Calculated properties

an extra Sn atom in organosilicate glass (SiCOH) with two methyl groups to three Si, charge 0, mean over cells' lowest sites / r2SCAN (remark: not checked against measurements; the glass is a bond-switching model) / solution energy with respect to elemental bulk Sn 2.14 eV / incorporation energy relative to an isolated Sn atom -0.99 eV
Si, point defect Nb_{Si}, ground-state configuration in each charge state / HSE06 / CTL (0/-1) referenced to the valence band edge, cell volume changed hydrostatically by -1.5% 0.633 eV / CTL (0/-1) referenced to the valence band edge, cell volume changed hydrostatically by +1.5% 0.638 eV / charge transition level ε(0/-1) relative to the VBM at -2% biaxial strain in the (001) plane, most favorable defect orientation 0.626 eV / charge transition level ε(0/-1) relative to the VBM at +2% biaxial strain in the (001) plane, most favorable defect orientation 0.523 eV / ε(0/-1) − E_VBM for the lowest-energy orientation under [110] uniaxial stress at -1% strain 0.584 eV / ε(0/-1) − E_VBM for the lowest-energy orientation under [110] uniaxial stress at +1% strain 0.608 eV
*WBr2 → *WBr + *Br on t-WSi2(112) (tetragonal phase, Si-terminated) / RPBE//rev-vdW-DF2 / transition-state energy relative to the adsorbed reactant 0.40 eV
Ir (Fm-3m), unsupported 0.67-nm-thick nanosheet with (111) faces, made, thickness: 3 atomic layers, adsorbate: O (ordered, top side only), coverage: 7.8 atoms/nm² / RPBE on rescaled r2SCAN geometries (remark: functionals differ widely on its moments) / density of states at the Fermi energy per conductor atom 1.47 states/(eV atom)